DFT results

[HSE06 on r2SCAN+rVV10 geometries] 1L-HfS2 on polar 1L-CuBiP2S6, √3 × √3 R30° on 1 × 1, polar layer strained to fit, switching from the away-from-HfS2 to the toward-HfS2 dipole state (remark: not checked against measurements): change in valence band offset (HfS2 VBM minus polar-layer VBM) = -0.370 eV, change in conduction band offset (HfS2 CBM minus polar-layer CBM) = -0.390 eV, change in the average electrostatic potential at the HfS2 atoms relative to that at the polar-layer atoms = 0.375 V
[HSE06 on r2SCAN+rVV10 geometries] monolayer boron phosphide on a polar monolayer of α-In2Se3-type Ga2S3, 2×2 on √3×√3 cells, rotated by 30°, the polar layer strained to fit, as the polar layer's dipole switches from away from boron phosphide to toward it (remark: not checked against measurements): change in the valence band offset (boron phosphide's edge minus the polar layer's) = -1.451 eV, change in the mean electrostatic potential at boron phosphide's atoms relative to the polar layer's = 1.457 V